Simulation summary

With r2SCAN+U, with Ce⁴⁺ and U = 5 eV, we obtain for BaCeN2 (R-3m) (U: 5, valence: 4) a bottom of the unoccupied 4f states (r2SCAN+U) of 1.9 eV.